* Zr2S3Se [R3m], on the lattice of Mo2S3Se: DFT (r2SCAN) density of states within about 0.2 eV of the Fermi level 0.516 states/eV per atom
* trigonal Mg₂SnO₄ [P-3m1]: MACE-MPA-0 (machine-learned potential) lowest optical phonon at the zone centre (negative if imaginary) -62.95 cm⁻¹
* monoclinic Ta₃NbO₁₀ [Pm], ε_biax = +3.6% in the (001) plane: DFT-LDA theoretical smallest direct gap 2.724 eV
* monoclinic Pb₆S₃SeTe₂ [C2/m], ε_biax = +1% in the (100) plane: DFT (PBE) mean electron effective mass 0.15 electron masses
* orthorhombic Ba₃Ti₂ZrO₉ [Cmmm], ε_biax = -0.8% in the (001) plane: DFT (PBE) energy relative to the unstrained cell 1.966 meV/atom, mean in-plane stress, positive in tension -2.649 GPa
* orthorhombic InGaAsBi [Pmm2], at the lattice parameters of InGaAsSb: DFT-LDA (remark: doubtful) density of states within about 0.2 eV of the Fermi level 0.046 states/eV per atom
* cubic LaF₃ [Pm-3m]: HSEsol theoretical smallest direct gap 8.812 eV [lab value: LaF3 (P-3c1): band gap 10.0 eV (approximate)]
* zinc-blende CdTe [F-43m]: GW (G0W0 from LDA) theoretical band gap 1.15 eV [lab value: band gap 1.5 eV (bulk)]